First-principles data

InGaN2 [P3m1] (at 9 GPa) was studied in PET-OMAD-S (machine-learned potential), where its lowest zone-centre optic mode frequency (negative when imaginary) equals 91.06 1/cm.
Within DFT (LDA), a free-standing 2D crystal of ZrSnSe3Te is found to have a lowest zone-centre optic mode frequency (negative when imaginary) of 49.39 1/cm.
In2PAs [P-4m2] was studied in DFT-r2SCAN, where its lowest zone-centre optic mode frequency (negative when imaginary) equals 65.54 1/cm.
CoPt [P4/mmm] (lattice parameters set to PdPt values) was studied in DFT-PBEsol, where its lowest zone-centre optic mode frequency (negative when imaginary) equals 106.5 1/cm.
B2 RuAl [Pm-3m] (+2% biaxial strain in the (001) plane) was studied in MACE-MPA-0 (machine-learned potential), where its lowest zone-centre optic mode frequency (negative when imaginary) equals 262.4 1/cm.
TiZr2NbN4 [Cmmm] was studied in PET-MAD-S 1.6 (machine-learned potential), where its lowest zone-centre optic mode frequency (negative when imaginary) equals -90.28 1/cm.
fluorite-type CoSi2 [Fm-3m] (ε_biax = -0.75% in the (111) plane) was studied in GFN1-xTB (tight binding), where its lowest zone-centre optic mode frequency (negative when imaginary) equals 311.8 1/cm.
InGaS2 [P4/mmm] was studied in DFT-PBEsol, where its lowest zone-centre optic mode frequency (negative when imaginary) equals 69.46 1/cm.
Within EAM (force field), TiCu [P6_3/mmc] (remark: doubtful: it relaxed to a cell whose proportions differ from the given one's by over 8%) is found to have a lowest zone-centre optic mode frequency (negative when imaginary) of 78.78 1/cm.
GeSi3 [P3m1] (at 1 GPa) was studied in revPBE, where its lowest zone-centre optic mode frequency (negative when imaginary) equals 86.76 1/cm.
Within MACE-MPA-0 (machine-learned potential), ZnSiO3 [Pnma] is found to have a lowest zone-centre optic mode frequency (negative when imaginary) of 125.2 1/cm.
AlB2-type VB2 [P6/mmm] (ε_biax = -1% in the (0001) plane) was studied in DFT-r2SCAN, where its lowest zone-centre optic mode frequency (negative when imaginary) equals 488.2 1/cm.
AgAlTe2 [I-42d] (ε_biax = +1.5% in the (001) plane) was studied in DFT-PBE, where its lowest zone-centre optic mode frequency (negative when imaginary) equals 31.19 1/cm.
2H-CuGaO2 was studied in PET-OMat-S (machine-learned potential), where its lowest zone-centre optic mode frequency (negative when imaginary) equals 44.70 1/cm.
Within GFN1-xTB (tight binding), a free-standing 2D crystal of ZrS2 is found to have a lowest zone-centre optic mode frequency (negative when imaginary) of 164.3 1/cm.
Ga4TeSe3 [P3m1] (under uniaxial strain of +1% in the [0001] direction) was studied in PBE+D3(BJ), where its lowest zone-centre optic mode frequency (negative when imaginary) equals 21.31 1/cm.